Within CCSD(T)//PBE0-D3(BJ), the gas-phase reaction BHI2 → BI2 + H (remark: not checked against measurements) is found to have a reaction enthalpy at 298 K of 421.6 kJ/mol.

Within hybrid DFT (HSE06), Mg_Al in θ-alumina (space group C2/m) (ground-state configuration in each charge state) (remark: the supercell may bias an open shell's anisotropy; not checked against measurements) is found to have a ΔE_f (q = 0) at a hydrostatic volume change ΔV/V_0 = -1.5% of 115 meV, a ΔE_f (q = 0) at a hydrostatic volume change ΔV/V_0 = +1.5% of -117 meV, a strain-induced shift in formation energy under -2% in-plane biaxial strain on (001), charge state q = 0 of 241 meV, a strain-induced shift in formation energy under +2% in-plane biaxial strain on (001), charge state q = 0 of -255 meV, a change in defect formation energy at -1% strain under uniaxial stress along [100], charge state 0 of 25 meV and a change in defect formation energy at +1% strain under uniaxial stress along [100], charge state 0 of -25 meV.

Within RPBE//rev-vdW-DF2, the reaction star-C4* → CCC* + C* on Si-terminated PtSi(011) (axes b < a < c) (star-C4: three bare carbon atoms around a fourth) (remark: the surface itself rearranges) is found to have an E_a from the adsorbed reactant of 0.67 eV.

gaseous InCl2(OEt) (name: dichloro(ethoxo)indium) was studied in CCSD(T)//ωB97X-D3(BJ) (remark: not checked against measurements), where its first vertical ionization energy equals 10.40 eV, its VEA equals 0.77 eV, its electron affinity E(optimized neutral) − E(optimized anion) equals 2.09 eV and its anion VDE equals 3.26 eV.

Co(CH3C(O)CHC(CH2)O)(acac) adsorbed on Co(0001) (acac: acetylacetonate) was studied in rev-vdW-DF2, where its sum of net atomic Bader charges over the adsorbate equals -1.23 e, its Δφ on adsorption at 1.33 nm² per adsorbate equals -1.13 eV and its largest harmonic frequency of the adsorbed species equals 3077 cm-1.

The reaction O-H* + Hf(NMe2)4 → O-Hf(NMe2)3* + HNMe2 (Hf(NMe2)4 = tetrakis(dimethylamido)hafnium) at a full inhibitor layer of 2,2,6,6-tetramethyl-3,5-heptanedione (enol) (bound by Hthd + OH* → C11H19O2* + H2O; 1.4 per nm²), less one molecule per cell, on amorphous SiO₂ film surface with an areal OH density of 4.1/nm² (supercell area 1.45 nm², p_gas = 10 Pa) was studied in transition-state theory on r2SCAN+rVV10 (remark: not checked against measurements; from a constrained structure, not a true saddle; one patch of a glass that a learned potential made; the slab has a lower form; with estimated vibrations), where its Arrhenius activation energy of the surface reaction starting from the adsorbed state at 250 °C equals 0.14 eV, its log10 of the pre-exponential factor for the reaction from the adsorbed state in s⁻¹ at 250 °C equals 13.1, its log10 k_fwd (k_fwd in s⁻¹, adsorbed reactant) at 250 °C equals 11.7 and its base-10 logarithm of the reactive sticking coefficient, 250 °C equals -0.4.

the surface step RuO(CH₃)F₃* + H* → RuOF₃* + CH₄* on the (0001) face of ruthenium was studied in rev-vdW-DF2 (remark: this method missed its lab check; a much lower path may exist; the saddle is mainly another motion than the bond's breaking), where its transition-state energy relative to the separately adsorbed reactants equals 1.28 eV.

Within DFT (r2SCAN), interstitial hydrogen diffusion in ruthenium dioxide (RuO₂) (space group P4₂/mnm) (highest TS for [001] diffusion, H–O coordination number 2) (remark: run without spin, though r2SCAN would give the crystal moments; rough, from a coarse k-mesh) is found to have a defect relaxation volume of 3.0 Å^3.

Within PBEsol ΔSCF on r2SCAN+rVV10 geometries, a C atom (in C2H5Zn; bonded to 3 H and C) of reacted ZnEt2 (split into C2H5Zn (on As) and C2H5 (on Ga)) on bare GaAs(110) (coverage 0.74 per nm²) (remark: not checked against measurements; other products may be lower) is found to have a core-level C 1s binding-energy shift (relative to C bonded to 3 H and C in gaseous ZnEt2) of -1.10 eV.

Within ωB97M-V/SMD//B3LYP-D4, the aqueous cleavage of the Si-O bond of Si(CH(CH3)2)(OH)2-OSiH3 (a cluster model of a low-k film or a silane's monolayer) by water (3 further explicit waters, in pure water, associative path) (remark: this method missed its lab check) is found to have a reactant complex (RC) electronic energy relative to infinitely separated reactants of -40.6 kJ/mol, an electronic energy of TS1 (Si–O bond formation and 2 H transfers) relative to the separated reactants of 46.4 kJ/mol, a ΔE_el(separated reactants → intermediate adduct) of 42.4 kJ/mol, a relative electronic energy of transition state 2 (Si-O scission and H transfer, separated reactants as zero) of 45.6 kJ/mol and a relative electronic energy of the product complex (separated reactants set to zero) of -24.4 kJ/mol.

Within hybrid DFT (HSE06), Cl-substitutional C in freestanding ML BiOCl (remark: the same atoms are lower as another defect; one charge is never the lowest in HSE06 (negative U); such values missed their lab check) is found to have a transition level ε(2+/+) measured from the VBM of 3.03 eV, a transition level ε(2+/+) measured down from the CBM of 0.74 eV, a CTL (+2/+1) w.r.t. vacuum of -5.15 eV, a transition level ε(+/0) measured from the VBM of 3.46 eV, a transition level ε(+/0) measured down from the CBM of 0.31 eV and a CTL (+1/0) w.r.t. vacuum of -4.72 eV.

Within ωB97M-V//ωB97X-D3(BJ), the gas-phase reaction CClI₃⁻ → CClI₂⁻ + I (remark: not checked against measurements) is found to have an energy change on dissociation at 0 K of 1.16 eV.

Within PBEsol (partly with r2SCAN force constants) + T-matrix and Boltzmann transport, Mn_Ga in wurtzite gallium nitride (space group P6₃mc) (neutral defect with 4 unpaired electrons, concentration 1 × 10²⁰ cm⁻³, directionally averaged) (remark: the same calculation in r2SCAN missed its lab check; leaves out scattering by the defect's spin or reorientation; from a small supercell, whose images affect the defect strongly; sensitive to a small gap between the defect's levels) is found to have a lattice thermal conductivity κ_L at 300 K in the mass-only approximation for defect scattering of 206 W/(m K) and a lattice thermal conductivity at 300 K with defect scattering from force-constant changes only of 129 W/(m K).

Within DFT (r2SCAN), an N DB with three Ga back bonds near the SiO₂/Al₀.₂₅Ga₀.₇₅N interfaces on the polar faces (1.0 Å into the Al0.25Ga0.75N from interface 2, the N face, (000-1), of Al0.25Ga0.75N against SiO2, total charge 0, reaction: N• + H2 → N-H + H) (remark: one path at one site in one model; not checked against measurements) is found to have an activation barrier in the forward direction of 0.37 eV, a reverse barrier of 0.87 eV and an E_FS − E_IS of -0.49 eV.

An O atom (neighbours Zn at 1.88 Å (which has 4 O), Zn at 2.00 Å (5 O), Zn at 2.05 Å (4 O), In at 2.16 Å (6 O)) in amorphous In-Ga-Zn oxide (In:Ga:Zn = 1:3:6) (defect-free, quenched sample 4, rearranged to a lower form, 1 eV broadening, energy scale calibrated to ZnO's measured peak) was studied in r2SCAN with a full core hole (remark: such values missed their lab check; a learned potential made the glass), where its O K-edge absorption threshold (taken at a cross-section of 0.25 Mb) equals 532.07 eV, its normalized first moment of the O K-edge XAS spectrum over 528–548 eV equals 538.70 eV, its location of the 1st of 4 maxima in the O K-edge absorption cross-section equals 534.3 eV, its hν at the 2nd of 4 O K-edge absorption maxima equals 536.6 eV, its hν at O K-edge XAS peak 3 of 4 equals 540.9 eV and its O K-edge NEXAFS peak position (4th of 4) equals 545.6 eV.

A surface Zn atom (bonded to 3 O, and to Cl of the adsorbate; 3.3 Å below the adsorbate-free surface's top heavy atom) beside reacted GaCl3 (split into Cl2Ga (on O) and Cl (on Zn)) on amorphous InGaZnO4 with 6.9 OH per nm² (coverage 0.86 per nm²) was studied in r2SCAN ΔSCF on r2SCAN+rVV10 geometries (remark: its lab check passed, but had no case like this; one small patch, and a learned potential made the glass; the surface is metastable, as it has a lower form; its calibration, in a metal, may not carry over; other products may be lower), where its E_B(Zn 2p3/2) (adsorbate-free surface E_vac = 0, calibrated to one experimental line) equals 1026.11 eV.